| Crystal | Symmetry | Functional | Remark | Barrier to splitting adsorbed CO by a learned potential, which relaxed the structures [eV] | Transition-state energy for splitting CO by a learned potential, which relaxed the structures [eV] | Energy of CO's fragments side by side by a learned potential, which relaxed the structures [eV] |
|---|---|---|---|---|---|---|
| monoclinic WAl3(001) surface | C2/m | PET-MAD, on structures that it relaxed and DFT didn't | on (001), next to Al | 0.66 | -0.02 | -2.89 |